OsAl in Pm-3m, Au on Os's site by optB86b-vdW on r²SCAN geometries (remark: not checked against measurements) => solution energy of Au relative to bulk Au and bulk Os -0.26 eV
polar orthorhombic (Pca21) Hf₀.₅Zr₀.₅O₂ with Sc on 12.5% of the cation sites and W on 6.25% of the cation sites, stress-free, one quasi-random Hf13Zr13Sc4W2O64 cell by r²SCAN+rVV10 (remark: not checked against measurements) => polycrystalline bulk modulus in the Hill approximation 194 GPa, polycrystalline shear modulus in the Hill approximation 106 GPa